[PBEsol on HSE06 geometries] diamond (carbon), O_C-O_C, charge -1, spin 1/2, about Cs symmetry, nucleus: C with 4 C at 1.49 to 1.55 Å, 1.49 Å from the atom with the most spin: isotropic ¹³C hyperfine coupling constant = -11.9 MHz, ¹³C anisotropic hyperfine parameter b (A∥ = a + 2b) = 0.88 MHz, site spin magnetisation (Voronoi-cell integration) = 0.002 electrons
[HSE] 4H-carborundum (P6₃mc, hexagonal), As_Si-Cl_C, 4H polytype, charge -1, spin 1/2, on the hexagonal site of C and the hexagonal site of Si, about C1 symmetry, nucleus: C with 4 Si at 1.88 to 1.89 Å, 4.42 Å from the atom with the most spin: isotropic ¹³C hyperfine coupling constant = 24.9 MHz, ¹³C anisotropic hyperfine parameter b (A∥ = a + 2b) = 1.25 MHz, site spin magnetisation (Voronoi-cell integration) = 0.014 electrons, atomic s spin population ρs (PAW sphere) = 0.004 electrons, atomic p spin population ρp (PAW sphere) = 0.006 electrons